Simulation summary

Formula, System, Method, Remark, Work-function modification Δϕ due to the coating [eV]
bare Pt(111), "ordered monolayer of the phosphonic acid C10H6F17O3P (R-PO(OH)2 → RPO3H* + ½ H2, R = 1H,1H,2H,2H-perfluorodecyl), 3 molecules per nm², 1 per cell", r²SCAN+rVV10 on rev-vdW-DF2 geometries, this kind of calculation missed its lab check; such changes were mostly too negative, -0.11